Calculated properties

crystal & symmetry & method & calculated band gap Eg [eV] \\
\hline
WCaO₄ & P2/c & r²SCAN & 3.86 \\
AgSbS₃ & Cmcm & HSE06 & 0.28 \\